First-principles data

1. Sc2MgPd4Ga (P4/mmm): r²SCAN single-crystal elastic constant C11 188 GPa, single-crystal elastic constant C12 77.6 GPa, single-crystal elastic constant C13 112 GPa, single-crystal elastic constant C33 149 GPa, single-crystal elastic constant C44 49.9 GPa, single-crystal elastic constant C66 18.2 GPa